First-principles data

DFT (r2SCAN) run on Ba8NiPdAu2 [P2/m], (001) surface, ending in half a plane of Au over 2 Ba finished: surface relaxation Δz of the outer Au atoms (relative to the slab center, outward positive) = -0.11 angstrom
DFT (r2SCAN) run on triclinic SnCuF₆ [No. 2], (101̄) surface plane, top layer half a plane of F, then 2 F, CuSn, 2 F and 2 F finished: surface relaxation Δz of the outer F atoms (relative to the slab center, outward positive) = 0.10 angstrom
r2SCAN+rVV10 run on BaZnS2 [Pnma], (001) surface, ending in S over Ba finished: surface relaxation Δz of the outer S atoms (relative to the slab center, outward positive) = -0.02 angstrom
DFT (r2SCAN) run on LaCuOSe [P4/nmm], (102) surface, ending in CuO over Se finished: surface relaxation Δz of the outer Cu atoms (relative to the slab center, outward positive) = -0.62 angstrom, surface relaxation Δz of the outer O atoms (relative to the slab center, outward positive) = -0.04 angstrom
r2SCAN+rVV10 run on Ba3Ge2N2 [P21/m], (20-1) surface, ending in Ba over Ba and BaGeN finished: surface relaxation Δz of the outer Ba atoms (relative to the slab center, outward positive) = -0.06 angstrom
DFT (r2SCAN) run on B2 GaRh [No. 221], (111) surface plane, top layer half a plane of Ga, then Rh finished: surface relaxation Δz of the outer Ga atoms (relative to the slab center, outward positive) = -0.18 angstrom
DFT (r2SCAN) run on tetragonal Ni₂CaAs₂ [No. 139], (101) surface plane, top layer half a plane of Ca, then Ni finished: surface relaxation Δz of the outer Ca atoms (relative to the slab center, outward positive) = -0.33 angstrom
DFT (r2SCAN) run on monoclinic AgPO₃ [No. 14], (101̄) surface plane, top layer O, then Ag, PO₂, O and P finished: surface relaxation Δz of the outer O atoms (relative to the slab center, outward positive) = 0.00 angstrom
r2SCAN+U run on orthorhombic NiLaB₃O₇ [No. 67], (110) surface plane, top layer half a plane of BO, then O finished: surface relaxation Δz of the outer O atoms (relative to the slab center, outward positive) = -0.93 angstrom, surface relaxation Δz of the outer B atoms (relative to the slab center, outward positive) = -0.12 angstrom
DFT (r2SCAN) run on HfNb2C2 [Immm], (103) surface, ending in Nb over HfC2 finished: surface relaxation Δz of the outer Nb atoms (relative to the slab center, outward positive) = -0.20 angstrom
DFT (r2SCAN) run on orthorhombic Rh₃LaSi₂ [No. 74], (010) surface plane, top layer half a plane of LaRh, then Si finished: surface relaxation Δz of the outer La atoms (relative to the slab center, outward positive) = -0.22 angstrom, surface relaxation Δz of the outer Rh atoms (relative to the slab center, outward positive) = -0.19 angstrom
DFT (r2SCAN) run on hexagonal Al₅C₃N [No. 186], (112̄0) surface plane, top layer Al₅C₃N, then Al₅C₃N finished: surface relaxation Δz of the outer N atoms (relative to the slab center, outward positive) = -0.33 angstrom
DFT (r2SCAN) run on monoclinic CrRbO₃Cl [No. 14], (101̄) surface plane, top layer Cl, then half a plane of O, Cr (out of CrO), Rb (out of RbO), O (out of RbO), O (out of CrO), Cl, half a plane of O and CrO finished: surface relaxation Δz of the outer Cl atoms (relative to the slab center, outward positive) = 0.44 angstrom
r2SCAN+U run on double perovskite WCoBa₂O₆, (110) surface plane, top layer 2 O, then Ba₂CoWO₂ finished: surface relaxation Δz of the outer O atoms (relative to the slab center, outward positive) = -0.10 angstrom
DFT (r2SCAN) run on cubic Tl₃Gd [No. 221], (111) surface plane, top layer Tl3Gd, then Tl3Gd finished: surface relaxation Δz of the outer Tl atoms (relative to the slab center, outward positive) = 0.20 angstrom, surface relaxation Δz of the outer Gd atoms (relative to the slab center, outward positive) = -0.14 angstrom
DFT (r2SCAN) run on cubic GaCrCo₂ [No. 225], (111) surface plane, top layer half a plane of Ga, then Co finished: surface relaxation Δz of the outer Ga atoms (relative to the slab center, outward positive) = -0.14 angstrom
DFT (r2SCAN) run on monoclinic VTi₂C₂ [No. 12], (101) surface plane, top layer VTi2C2, then VTi2C2 finished: surface relaxation Δz of the outer V atoms (relative to the slab center, outward positive) = -0.05 angstrom
r2SCAN+rVV10 run on InAlCl4 [Pnma], (210) surface, ending in Cl over Cl and Cl finished: surface relaxation Δz of the outer Cl atoms (relative to the slab center, outward positive) = -0.32 angstrom
DFT (r2SCAN) run on orthorhombic BiSnCoLa₄ [No. 63], (010) surface plane, top layer La, then La and SnBi finished: surface relaxation Δz of the outer La atoms (relative to the slab center, outward positive) = -0.17 angstrom
DFT (r2SCAN) run on Na14LiBa14N6 [Fm-3m], (110) surface, ending in 2 Ba over half a plane of Na and 2 Ba finished: surface relaxation Δz of the outer Ba atoms (relative to the slab center, outward positive) = -0.22 angstrom
r2SCAN+rVV10 run on monoclinic Ge₃SeS₂ [No. 11], (100) surface plane, top layer Ge, then Se and GeS finished: surface relaxation Δz of the outer Ge atoms (relative to the slab center, outward positive) = -0.11 angstrom
r2SCAN+rVV10 run on monoclinic CuLaTeSe [No. 14], (112) surface plane, top layer Te (out of La₂CuTeSe), then La₂CuSe (out of La₂CuTeSe) and Se finished: surface relaxation Δz of the outer Te atoms (relative to the slab center, outward positive) = -0.08 angstrom
DFT (r2SCAN) run on Sr2NiReO6 [I4/m], (001) surface, ending in half a plane of Sr2O2 over NiReO4 finished: surface relaxation Δz of the outer O atoms (relative to the slab center, outward positive) = -0.10 angstrom, surface relaxation Δz of the outer Sr atoms (relative to the slab center, outward positive) = -0.49 angstrom
DFT (r2SCAN) run on orthorhombic CoNbAs [No. 62], (210) surface plane, top layer As, then Nb finished: surface relaxation Δz of the outer As atoms (relative to the slab center, outward positive) = 0.10 angstrom
DFT (r2SCAN) run on monoclinic CdMg₅O₆ [No. 12], (131) surface plane, top layer O, then Mg₅CdO₄ finished: surface relaxation Δz of the outer O atoms (relative to the slab center, outward positive) = 0.02 angstrom
r2SCAN+U run on CaFe2O4 [Pnma], (001) surface, ending in O over O and Ca finished: surface relaxation Δz of the outer O atoms (relative to the slab center, outward positive) = -0.10 angstrom
r2SCAN+rVV10 run on monoclinic ordered ZnSnSb₁.₅As₀.₅ [No. 5], (001) surface plane, top layer half a plane of Sb, then Zn finished: surface relaxation Δz of the outer Sb atoms (relative to the slab center, outward positive) = -0.15 angstrom
DFT (r2SCAN) run on alpha-Ca₂SiO₅H₂, (100) surface plane, top layer H, then O, O (out of SiO), Si (out of SiO), Ca, O, OH and O finished: surface relaxation Δz of the outer H atoms (relative to the slab center, outward positive) = -0.16 angstrom
DFT (r2SCAN) run on orthorhombic Al₄La₂O₉ [No. 55], (100) surface plane, top layer La (out of LaAlO₂), then AlO₂ (out of LaAlO₂) and 2 O finished: surface relaxation Δz of the outer La atoms (relative to the slab center, outward positive) = -0.12 angstrom
DFT (r2SCAN) run on Pt3B [Imm2], (010) surface, ending in half a plane of PtB over Pt finished: surface relaxation Δz of the outer Pt atoms (relative to the slab center, outward positive) = -0.33 angstrom, surface relaxation Δz of the outer B atoms (relative to the slab center, outward positive) = -0.72 angstrom
DFT (r2SCAN) run on monoclinic In₂Ti₆O [No. 12], (001) surface plane, top layer half a plane of O, then Ti₃In finished: surface relaxation Δz of the outer O atoms (relative to the slab center, outward positive) = -0.32 angstrom
DFT (r2SCAN) run on tetragonal CaSr₂BN₃ [No. 123], (101) surface plane, top layer half a plane of Ca, then Sr finished: surface relaxation Δz of the outer Ca atoms (relative to the slab center, outward positive) = -0.20 angstrom